Simulation summary

Formula	Case	Functional	Remark	min E_seg vs. substitutional solute in bulk Cu (E_seg < 0: segregation favored) [eV]
Au at the Σ5 symmetric tilt grain boundary on the (210) plane with [001] tilt axis in fcc Cu	one solute per 0.86 nm² of boundary area	RPBE	the same calculation in r2SCAN missed its lab check	-0.47